Computed values

According to binary-encounter-Bethe (BEB) theory on G0W0 levels//ωB97X-D3(BJ), gaseous W(OH) (name: hydroxotungsten) (remark: not checked against measurements; a ground state's spin is unsure) has an electron-impact total ionization cross section (TICS) at 50 eV of 9.09 Å², an electron-impact total ionization cross section (TICS) at 70 eV of 9.14 Å², an electron-impact total ionization cross section (TICS) at 100 eV of 8.64 Å², an electron-impact total ionization cross section (TICS) at 200 eV of 6.71 Å², an electron-impact total ionization cross section (TICS) at 500 eV of 3.92 Å² and an electron-impact total ionization cross section (TICS) at 1000 eV of 2.37 Å².

According to binary-encounter-Bethe (BEB) theory on G0W0 levels//ωB97X-D3(BJ), gaseous Fe(CO) (name: carbonyliron) (remark: not checked against measurements; a ground state's spin is unsure) has an electron-impact total ionization cross section (TICS) at 50 eV of 7.23 Å², an electron-impact total ionization cross section (TICS) at 70 eV of 7.68 Å², an electron-impact total ionization cross section (TICS) at 100 eV of 7.71 Å², an electron-impact total ionization cross section (TICS) at 200 eV of 6.65 Å², an electron-impact total ionization cross section (TICS) at 500 eV of 4.31 Å² and an electron-impact total ionization cross section (TICS) at 1000 eV of 2.74 Å².

According to binary-encounter-Bethe (BEB) theory on G0W0 levels//ωB97X-D3(BJ), gaseous TaCl3(NEtMe) (name: trichloro(ethylmethylamido)tantalum) (remark: not checked against measurements) has an electron-impact total ionization cross section (TICS) at 50 eV of 25.3 Å², an electron-impact total ionization cross section (TICS) at 70 eV of 26.5 Å², an electron-impact total ionization cross section (TICS) at 100 eV of 25.5 Å², an electron-impact total ionization cross section (TICS) at 200 eV of 19.8 Å², an electron-impact total ionization cross section (TICS) at 500 eV of 11.5 Å² and an electron-impact total ionization cross section (TICS) at 1000 eV of 6.90 Å².

According to binary-encounter-Bethe (BEB) theory on G0W0 levels//ωB97X-D3(BJ), gaseous Ni(C2H4)(CO)3 (name: tricarbonyl(ethylene)nickel) (remark: not checked against measurements) has an electron-impact total ionization cross section (TICS) at 50 eV of 16.1 Å², an electron-impact total ionization cross section (TICS) at 70 eV of 17.9 Å², an electron-impact total ionization cross section (TICS) at 100 eV of 18.4 Å², an electron-impact total ionization cross section (TICS) at 200 eV of 16.2 Å², an electron-impact total ionization cross section (TICS) at 500 eV of 10.4 Å² and an electron-impact total ionization cross section (TICS) at 1000 eV of 6.62 Å².